Simulation summary

[GGA-PBEsol] Zn2Au4Y3La3 in I4/mmm: atomic volume = 23.9 Å3/atom
[optB88-vdW] Li2Rb2GeO4 in C2/m: atomic volume = 13.0 Å3/atom
[MACE-MPA-0+D3(BJ) (machine-learned potential)] TaTe2H in R3m: atomic volume = 19.5 Å3/atom
[OFR2] YCsS2 in R3m: atomic volume = 28.2 Å3/atom
[r²SCAN] Mg6TaNbN6 in Amm2: atomic volume = 13.1 Å3/atom
[PET-OMat-S+D3(BJ) (machine-learned potential)] hafnium diselenide in R-3m, at a pressure of 2 GPa: atomic volume = 23.7 Å3/atom
[r²SCAN-L] VZr2N3 in Immm: atomic volume = 11.3 Å3/atom
[r²SCAN] Ag3ScY2 in P4/mmm: atomic volume = 22.5 Å3/atom